Simulation summary

Hf3O3N2 (space group Cm, #8), nitrogen self-interstitial by r²SCAN with HSE06 band edges (remark: further charges may be stable) => (+5/+3) thermodynamic transition level above the valence band edge 0.85 eV, (+5/+3) thermodynamic transition level below the conduction band edge 3.69 eV, (+3/+1) thermodynamic transition level above the valence band edge 1.16 eV, (+3/+1) thermodynamic transition level below the conduction band edge 3.39 eV, (+1/0) thermodynamic transition level above the valence band edge 1.49 eV, (+1/0) thermodynamic transition level below the conduction band edge 3.06 eV
ICl3 (space group P21/c, #14), chlorine monovacancy, 4e site (0.29, 0.08, 0.32) by DD-RSH-CAM => (+1/0) thermodynamic transition level above the valence band edge 1.62 eV, (+1/0) thermodynamic transition level below the conduction band edge 2.30 eV, (0/-1) thermodynamic transition level above the valence band edge 2.18 eV, (0/-1) thermodynamic transition level below the conduction band edge 1.74 eV
Hf2N2S (space group Immm, #71), sulfur self-interstitial by DD-RSH-CAM (remark: further charges may be stable) => (0/-2) thermodynamic transition level above the valence band edge 2.32 eV, (0/-2) thermodynamic transition level below the conduction band edge 1.20 eV
SrTeO4 (space group Pbcn, #60), oxygen monovacancy, 8d: 0.21, 0.33, 0.13 by HSE06 hybrid DFT (remark: further charges may be stable) => (+2/+1) thermodynamic transition level above the valence band edge 1.54 eV, (+2/+1) thermodynamic transition level below the conduction band edge 2.78 eV, (+1/0) thermodynamic transition level above the valence band edge 1.67 eV, (+1/0) thermodynamic transition level below the conduction band edge 2.65 eV
HfZrO4 (space group Pc), Ga on Hf's site next to Mg on Hf's site, an ordered alloy by r2SCAN meta-GGA (remark: the host may rearrange around Ga_Hf–Mg_Hf(-1)) => (-1/-3) thermodynamic transition level above the valence band edge 0.64 eV
CuMg2InS4 (space group I-42m, #121), magnesium-on-indium antisite by HSE06 hybrid DFT (remark: further charges may be stable) => (0/-1) thermodynamic transition level above the valence band edge 0.48 eV, (0/-1) thermodynamic transition level below the conduction band edge 1.92 eV
In6Se7 (space group P21/m), Sb on Se's site, site 2e at 0.24 0.25 0.23 by HSE06 hybrid DFT => (0/-1) thermodynamic transition level above the valence band edge 0.00 eV, (0/-1) thermodynamic transition level below the conduction band edge 0.31 eV
trigonal Se (space group P3121, #152), copper interstitial defect by DD-RSH-CAM => (+1/0) thermodynamic transition level above the valence band edge 1.16 eV, (+1/0) thermodynamic transition level below the conduction band edge 0.46 eV, (0/-1) thermodynamic transition level above the valence band edge 1.33 eV, (0/-1) thermodynamic transition level below the conduction band edge 0.29 eV, (-1/-2) thermodynamic transition level above the valence band edge 1.58 eV, (-1/-2) thermodynamic transition level below the conduction band edge 0.05 eV